When the reaction NO* → N* + O* on Mo/Si-terminated tetragonal MoSi2(110) is calculated with harmonic transition-state theory on rev-vdW-DF2 (remark: this method missed its lab check on barriers), the log10 of the forward rate constant in s⁻¹ (200 °C) is 12.9, the log10 of the forward rate constant in s⁻¹ (300 °C) is 12.9, the log10 of the forward rate constant in s⁻¹ (400 °C) is 13.0 and the log10 of the backward rate constant in s⁻¹ (300 °C, per site at unit coverages) is -10.0.
We ran harmonic transition-state theory on optB88-vdW//rev-vdW-DF2 on the reaction Ru(CH2CHCH2)(cod)* → Ru(CH2CHCH2)* + cod* on Ru(0001) (cod: 1,5-cyclooctadiene) (remark: the same calculation in rev-vdW-DF2 missed its lab check on barriers; only an estimate, as no saddle converged) and found that its log10 of the forward rate constant in s⁻¹ (200 °C) is 0.4, its log10 of the forward rate constant in s⁻¹ (300 °C) is 3.1, its log10 of the forward rate constant in s⁻¹ (400 °C) is 4.9 and its log10 of the backward rate constant in s⁻¹ (300 °C, per site at unit coverages) is 0.3.